[PBEsol ΔSCF on r2SCAN+rVV10 geometries] clean Ir(111), surface Ir atom (bonded to 9 Ir, and to O of the adsorbate; 0.1 Å above the adsorbate-free surface's top heavy atom; one of 4 alike) beside the adsorbed product of the step O2 → O* + O* (O2 dissociates at its O-O bond), coverage 0.98 per nm² (remark: the product may have lower forms): binding energy of the Ir 4f7/2 photoemission line (zero at the Fermi level, calibrated using one measured line) = 60.57 eV, XPS chemical shift of Ir 4f7/2 from the substrate component = -0.24 eV
[DFT-PBEsol] clean Ru(0001), band of the rock of CH3 bonded to Si (mixed with the rock of CH3 bonded to Ru and Si; the lower in wavenumber of 2 such; one mode per cell) at the reacting site before the step SiMe3* → SiMe2* + Me* (earlier: SiMe3(NMe2) dissociates at its bond to NMe2), 1.0 nm² cell (remark: such values missed their lab check in r2SCAN+rVV10): harmonic normal-mode frequency = 683 cm⁻¹
[RPBE//rev-vdW-DF2] cyclo[CH(SiI3)CHCHCHCH]* ⟶ (Cp)* + SiI3* on Mo5Si3(110) with Si termination (remark: not checked against measurements): surface reaction energy ΔE, each adsorbate in its own cell = 0.08 eV
[DFT-r2SCAN] amorphous indium-zinc oxide (1:2 In:Zn), O atom (bonded to 1 In and 3 Zn; 3.22 Å from the defect) at an O vacancy holding two H (charge +2; as one H on metal and a hydroxyl; the missing O was bonded to 1 In and 3 Zn; nearest metals Zn at 1.7 Å, In at 1.9 Å, Zn at 2.2 Å, Zn at 2.7 Å and In at 3.3 Å) (remark: such values missed their lab check; a learned potential made the glass): electric quadrupole coupling constant C_Q of the O-17 nucleus = 2.23 MHz, asymmetry parameter of the nuclear quadrupole interaction = 0.51
[r2SCAN on HSE06 geometries] tetragonal HfSiO4 (I4_1/amd), H interstitial paired with Ti incorporated on the Hf sublattice (H_i–Ti_Hf), charge 0, spin 1/2, about C1 symmetry, nucleus: O with 1 H at 0.98 Å, 1 Si at 1.69 Å, 1 Ti at 2.28 Å and 1 Hf at 2.44 Å, 2.28 Å from the atom with the most spin (remark: in a test radical the isotropic part was over 25% off the all-electron value): isotropic part of the ¹⁷O hyperfine tensor = 1.27 MHz, anisotropic ¹⁷O hyperfine coupling constant b (A∥ = a + 2b) = -0.60 MHz
[DFT-r2SCAN] thallium-doped 4H-SiC (P6_3mc) with [Tl_C] = 7.6×10²⁰ cm⁻³ (1.56% of that sublattice), periodic array of neutral dopants, site beside 4 Si (hexagonal), at the undoped r2SCAN lattice, site symmetry 3m, no spin-orbit coupling (remark: not checked against measurements; another form is close in energy, and other methods may prefer it; one dopant per cell can't show mixed charge states): free carriers per dopant in the host bands = 0.00
[PBEsol on HSE06 geometries] zinc blende GaAs, Sn incorporated on the Ga sublattice paired with N incorporated on the As sublattice (Sn_Ga–N_As), charge 0, spin 1/2, about C3v symmetry, nucleus: Ga with 4 As at 2.46 Å, 10.39 Å from the atom with the most spin, mean of 3 alike (remark: a mean over unlike nuclei or directions): integrated spin magnetization in the atom's Voronoi volume = 0.008 electrons
[PBEsol on HSE06 geometries] baddeleyite-type HfO2, W incorporated on the Hf sublattice paired with Si incorporated on the Hf sublattice (W_Hf–Si_Hf), charge +1, spin 1/2, about C1 symmetry, nucleus: Hf with 7 O at 2.04 to 2.25 Å, 3.42 Å from the atom with the most spin (remark: hardly checked against measurements for such a metal; the isotropic part lacks core polarization): Hf-177 isotropic HFCC = 17.7 MHz, axial part (A∥ − A_iso)/2 of the ¹⁷⁷Hf hyperfine tensor = 0.51 MHz
[r2SCAN+rVV10 on rescaled rev-vdW-DF2 geometries] atomic fluorine occupying a subsurface interstice of silicon/titanium-terminated Ti5Si3(0001), the most weakly bound atom of an adsorbed layer of 4.2 F atoms/nm² (2 per cell), with the others left on the surface, most stable site 2.15 to 4.3 Å deep (remark: the same calculation in rev-vdW-DF2 missed its lab check on pure metals; the slab may have a lower magnetic state): energy relative to adsorbed F = -0.02 eV
[r2SCAN on HSE06 geometries] monoclinic ZrO2, Cl incorporated on the O sublattice paired with Al incorporated on the Zr sublattice (Cl_O–Al_Zr), charge -1, spin 1/2, on the O site with 3 Zr at a mean 2.09 Å, about C1 symmetry: total spin-up minus spin-down population of the Al atoms = 0.00 electrons, total spin-up minus spin-down population of the Cl atoms = 0.01 electrons, total spin-up minus spin-down population of the O atoms = 0.29 electrons, total spin-up minus spin-down population of the Zr atoms = 0.70 electrons
[DFT-HSE06] C dangling bond (backed by three Si) with added SH near the interface of Al2O3 on 4H-SiC(0001), 1.1 Å into the 4H-SiC from interface 2, the C face, (000-1), of 4H-SiC against Al2O3 (remark: one site in one model; the passivant doesn't stay bonded at the defect; the defect moves or rebonds away from this site; its depth differs with its charge; this method missed its lab check): isotropic C-13 hyperfine coupling of the atom with the most spin at charge state -1 = 141.7 MHz
[harmonic transition-state theory on RPBE//rev-vdW-DF2] MoI4* → MoI3* + I* on Mo(110) already carrying 7.1 × 10¹⁴ CH3/cm², 1.12 nm² cell (remark: the layer rearranges into a higher form than its reference, and a lower one may exist; may be too fast, as any rise to the separated fragments isn't counted): log₁₀ of the reaction probability per gas-surface collision at 300 °C, without blocking by the layer = -30.3
[PBEsol at r2SCAN's lattice] ordered Hf0.5Zr0.5O2 (Pc), La incorporated on the Zr sublattice paired with C incorporated on the O sublattice (La_Zr–C_O), polar orthorhombic phase, Hf and Zr in alternate (001) planes, charge -1, at a 4-fold site of O, C1 symmetry: C-O bond distance at the defect site = 1.536 Å
[r2SCAN+rVV10] wurtzite AlN alloyed with Y at 16.7% of cation sites, where Y-containing and Y-free basal cation planes alternate, stress-free, Al40Y8N48 cell, lowest unconstrained path found for polarization reversal in 48 formula units (remark: not checked against measurements): ferroelectric switching energy barrier = 71.6 meV per formula unit
[HSE06 on r2SCAN+rVV10 geometries] Hf0.5Zr0.5O2, tetragonal, S.G. P42/nmc, cation sites 6.25% La and 3.12% W, stress-free, one quasi-random Zr15Hf14La2WO64 cell (remark: the same calculation in r2SCAN+rVV10 missed its lab check): ΔE relative to the polar Pca2_1 phase = 16.3 meV per formula unit
[rev-vdW-DF2] Cl atom on Ni-terminated δ-Ni2Si(100) with axes b < a < c and a PF3 precoverage of 2.9 nm⁻², 1.05 nm² cell (remark: this method missed its lab check on clean surfaces): adsorbate binding energy (negative = attractive) = -3.48 eV, change in E_ads with respect to the pristine surface (positive = less strongly bound) = 0.09 eV